Crystal; Space group; System; Functional; Remark; Nearest-neighbour Cr–O distance, charge state -2 [Å]
HfO2; P42/nmc; interstitial Cr; HSE; this charge state isn't settled; 2.03